When MoO(OH)Cl$_{2}$ on Si-terminated Mo$_{5}$Si$_{3}$(110) is calculated with optB88-vdW//rev-vdW-DF2 (remark: the same calculation in rev-vdW-DF2 missed its lab check; a bond is so stretched that an adsorbate may be little more than its pieces; some starts fell apart, so it may be short-lived), the formation energy (against Mo(s), HCl(g), H2O(g) and H2(g)) is -4.10 eV.
When adsorbed NH$_{2}$NH on Rh(111) with preadsorbed Cl at 4.0 atoms/nm² (periodic surface cell of 1.01 square nanometres) is calculated with optB88-vdW//rev-vdW-DF2 (remark: the same calculation in rev-vdW-DF2 missed its lab check on clean surfaces), the formation energy (against NH3(g) and H2(g)) is 0.60 eV and the change in adsorption energy from the clean surface (positive if weaker) is 0.12 eV.
We ran optB88-vdW//rev-vdW-DF2 on CH$_{3}$CH$_{2}$CHC adsorbed on Si-terminated TiSi$_{2}$(111) (Strukturbericht C54) (remark: the same calculation in rev-vdW-DF2 missed its lab check) and found that its formation energy (against CH4(g) and H2(g)) is 3.26 eV.
We ran rev-vdW-DF2 on the Ru(C$_{2}$H$_{4}$)Cl(CO)$_{3}$/Ru(0001) adsorption system (remark: this method missed its lab check; a ligand is bound by another atom than usual; some starts fell apart, so it may be short-lived) and found that its formation energy (against Ru(s), CH4(g), H2O(g), HCl(g) and H2(g)) is 3.48 eV.
When Ti(CH2)(CH3)Cp2 adsorbed on Al-terminated Al3Ti(110) is calculated with rev-vdW-DF2 (remark: this method missed its lab check), the formation energy (against Ti(s), CH4(g) and H2(g)) is 10.73 eV.
When the Mo$_{2}$N(001) slab (β phase, Mo/N termination) with CH$_{3}$CH$_{2}$CH$_{2}$ adsorbed is calculated with optB88-vdW//rev-vdW-DF2 (remark: the same calculation in rev-vdW-DF2 missed its lab check), the formation energy (against CH4(g) and H2(g)) is 1.25 eV.
We ran HSE06 on O vacancy near the amorphous Al$_{2}$O$_{3}$/amorphous InGaZn$_{4}$O$_{7}$ interface (layer: amorphous Al$_{2}$O$_{3}$, distance from interface 2: 1.3 Å, bonded atoms: 2 Al + 1 In, Fermi level: VBM of a-InGaZn$_{4}$O$_{7}$, reference: O$_{2}$ molecules) (remark: one site in one model; includes a wider rearrangement of the stack; a lower structure may be missing; not checked against measurements) and found that its formation energy (charge +2) is -1.94 eV.
We ran RPBE//rev-vdW-DF2 on Si* on Mo(110) with 6.2 pre-adsorbed Br* per nm² (periodic surface cell of 1.12 square nanometres) (remark: the same calculation in rev-vdW-DF2 missed its lab check on clean surfaces) and found that its formation energy (against SiH4(g) and H2(g)) is -0.11 eV and its change in adsorption energy from the clean surface (positive if weaker) is 0.78 eV.
We ran optB88-vdW//rev-vdW-DF2 on the CH$_{3}$C(CH$_{3}$)NC(CH$_{3}$)N/Cu(111) adsorption system (remark: the same calculation in rev-vdW-DF2 missed its lab check) and found that its formation energy (against CH4(g), NH3(g) and H2(g)) is 4.98 eV.
We ran HSE06 (relaxed in HSE06) on F interstitial in amorphous In-Ga-Zn-O (In:Ga:Zn = 3:1:1) (fluoride bridging three In atoms when the charge is -1, In–F bonds 2.23 Å, 2.34 Å and 2.53 Å long, E$_{F}$ at the conduction band bottom, F chemical potential taken from ½F$_{2}$) (remark: a learned potential made the glass; not checked against measurements; one site in one model) and found that its formation energy (charge -1) is -2.91 eV.
We ran HISS on O_i in low-density a-InGaZnO$_{4}$ (ρ = 5.53 g/cm³) (at a site where it rests at charge 0 as a peroxide ion, with O bonded to In at 2.29 Å, In at 2.29 Å, and O bonded to In at 2.12 Å, In at 2.22 Å, In at 2.31 Å, Fermi level at the conduction band minimum, against ½O2) (remark: a learned potential made the glass; not checked against measurements, and a related check on crystals missed; one site in one model) and found that its formation energy (charge 0) is 1.24 eV and its formation energy (charge -2) is -2.12 eV.
We ran HISS on F on O's site in amorphous In-Ga-Zn oxide (In:Ga:Zn = 2:2:1) (at an O site originally bonded to Ga at 1.83 Å, Zn at 1.99 Å, In at 2.18 Å, Fermi level at the conduction band minimum, against ½F2 and ½O2) (remark: a learned potential made the glass; not checked against measurements; one site in one model) and found that its formation energy (charge +1) is -0.94 eV and its formation energy (charge -1) is 0.50 eV.
We ran r2SCAN+rVV10//rev-vdW-DF2 on CH$_{3}$CC* on mixed Ru/Si-terminated RuSi(110) (CsCl structure) (remark: the same calculation in rev-vdW-DF2 missed its lab check) and found that its formation energy (against CH4(g) and H2(g)) is 3.91 eV.
We ran r2SCAN+rVV10//rev-vdW-DF2 on CH$_{3}$N(C)CHCH$_{2}$N(CH$_{2}$)CH$_{2}$(ads) on CoAl(110) with Al/Co termination (remark: the same calculation in rev-vdW-DF2 missed its lab check; the slab's lower magnetic state isn't used) and found that its formation energy (against CH4(g), NH3(g) and H2(g)) is 6.87 eV.
When TaCl$_{2}$ on Si-terminated TaSi$_{2}$(10-12) is calculated with optB88-vdW//rev-vdW-DF2 (remark: the same calculation in rev-vdW-DF2 missed its lab check), the formation energy (against Ta(s), HCl(g) and H2(g)) is -2.99 eV.
When vacant O site near the boundary between Al$_{2}$O$_{3}$ and GaN(0001) (3.1 Å from the Ga-face GaN (0001) interface (interface 1) into the amorphous Al$_{2}$O$_{3}$, bonded to 3 Al, E$_{F}$ at the GaN VBM, O$_{2}$-molecule reservoir) is calculated with HISS (remark: one site in one model; not checked against measurements), the formation energy (charge +1) is 3.59 eV and the formation energy (charge 0) is 6.63 eV.
We ran PBEsol on an adsorbed Al atom on fcc-Al(331) (unreconstructed surface) (remark: not checked against measurements) and found that its formation energy (against the bulk) is 0.26 eV.
We ran optB88-vdW//rev-vdW-DF2 on atomic O adsorbed on Ir(111) precovered with 1.9 (MeCp) per nm² (periodic surface cell of 1.61 square nanometres) (remark: the same calculation in rev-vdW-DF2 missed its lab check on clean surfaces) and found that its formation energy (against H2O(g) and H2(g)) is 0.36 eV.
We ran r2SCAN+rVV10//rev-vdW-DF2 on TaI on Al-terminated Al$_{3}$Ta(110) (remark: the same calculation in rev-vdW-DF2 missed its lab check) and found that its formation energy (against Ta(s), HI(g) and H2(g)) is -0.20 eV.
We ran rev-vdW-DF2 on CH3CH2CH2 adsorbed on Ni-terminated δ-Ni2Si(100) (axes b < a < c) (remark: this method missed its lab check) and found that its formation energy (against CH4(g) and H2(g)) is 1.45 eV.
We ran DD-PBE0 on Cl interstitial in amorphous In-Ga-Zn-O (In:Ga:Zn = 1:3:6) (at a site where it rests at charge -1 as a chloride ion, with Cl bonded to In at 2.46 Å, Zn at 2.50 Å, Zn at 2.53 Å, Zn at 2.73 Å, Fermi level at the conduction band minimum, against ½Cl2) (remark: a learned potential made the glass; not checked against measurements; one site in one model) and found that its formation energy (charge -1) is -1.92 eV.
We ran HSE06 (relaxed in HSE06) on O interstitial in amorphous In-Ga-Zn-O (In:Ga:Zn = 1:2:1) (at a site where it rests at charge 0 as a peroxide ion, with O bonded to In at 2.11 Å, Zn at 2.11 Å, and O bonded to Ga at 1.85 Å, In at 2.32 Å, Fermi level at the conduction band minimum, against ½O2) (remark: a learned potential made the glass; not checked against measurements, and a related check on crystals missed; one site in one model) and found that its formation energy (charge 0) is 1.22 eV, its formation energy (charge -1) is 0.17 eV and its formation energy (charge -2) is -1.52 eV.
When CH$_{3}$C(CH)NH on Si-terminated CoSi$_{2}$(111) is calculated with rev-vdW-DF2 (remark: this method missed its lab check), the formation energy (against CH4(g), NH3(g) and H2(g)) is 2.09 eV.
We ran HISS on F_O in amorphous In-Ga-Zn-O (In:Ga:Zn = 4:1:1) (O site, d(In–O) = 2.11, 2.11, 2.11 Å in the defect-free cell, E$_{F}$ = E$_{CBM}$, chemical potentials from ½F$_{2}$ and ½O$_{2}$) (remark: a learned potential made the glass; not checked against measurements; one site in one model; may include the glass's own relaxation) and found that its formation energy (charge +1) is -0.80 eV.
When SiCl2SiCl3 adsorbed on Si-terminated ZrSi2(021) (axes c < a < b) is calculated with optB88-vdW//rev-vdW-DF2 (remark: the same calculation in rev-vdW-DF2 missed its lab check), the formation energy (against HCl(g), SiH4(g) and H2(g)) is -5.47 eV.
When Al(C2H5)Cp adsorbed on Al-terminated γ-TiAl(110) is calculated with RPBE//rev-vdW-DF2 (remark: the same calculation in rev-vdW-DF2 missed its lab check; some starts fell apart, so it may be short-lived), the formation energy (against Al(s), CH4(g) and H2(g)) is 7.87 eV.
We ran HSE06 on one added water molecule (whole or as two hydroxyls) in amorphous In-Zn oxide (In:Zn = 5:1) (at a site beside a void where it rests at charge 0 as two hydroxyls, with O bonded to Zn at 2.00 Å, In at 2.27 Å, In at 2.28 Å, and O bonded to Zn at 2.10 Å, In at 2.20 Å, In at 2.22 Å, Fermi level at the conduction band minimum, against water vapour) (remark: a learned potential made the glass; not checked against measurements, and a related check on crystals missed; without dispersion; one site in one model) and found that its formation energy (charge 0) is -1.36 eV.
We ran optB88-vdW//rev-vdW-DF2 on BBB(ads) on IrAl(110) with Al/Ir termination (remark: the same calculation in rev-vdW-DF2 missed its lab check) and found that its formation energy (against BH3(g) and H2(g)) is -2.01 eV.
We ran rev-vdW-DF2 on acac adsorbed on Al/Ni-terminated NiAl(110) (acac: acetylacetonate) (remark: this method missed its lab check) and found that its formation energy (against CH4(g), H2O(g) and H2(g)) is 4.01 eV.
We ran r2SCAN+rVV10//rev-vdW-DF2 on CHNH(ads) on Ti$_{5}$Si$_{3}$(0001) with Si/Ti termination (remark: the same calculation in rev-vdW-DF2 missed its lab check; run without spin, with rev-vdW-DF2's change with spin added; the program warned about an electronic state) and found that its formation energy (against CH4(g), NH3(g) and H2(g)) is -0.47 eV.
When W(N(CH3)2)2 adsorbed on Si-terminated tetragonal WSi2(112) is calculated with r2SCAN+rVV10//rev-vdW-DF2 (remark: the same calculation in rev-vdW-DF2 missed its lab check), the formation energy (against W(s), CH4(g), NH3(g) and H2(g)) is 2.25 eV.
When H_i near the interface of Al$_{0.25}$Ga$_{0.75}$N grown pseudomorphically on GaN(0001) (2.5 Å into the Al0.25Ga0.75N from interface 1, the Ga face, (0001), of GaN against Al0.25Ga0.75N, bonded to 1 Ga + 1 N at charge +1, bonded to 1 Al + 2 Ga at charge -1, Fermi level at the VBM of GaN, against H2 molecules) is calculated with HSE06 (remark: one site in one model; not checked against measurements), the formation energy (charge 0) is 3.00 eV and the formation energy (charge -1) is 4.96 eV.